First-principles data

SrAl2Te4 (I422, tetragonal), carriers: electrons by derived from a calculation of masses (PBEsol's bands fitted to HSE06's, without spin-orbit coupling) => limited density-of-states mass md for electrons with the HSE06 hybrid functional 0.29 m_e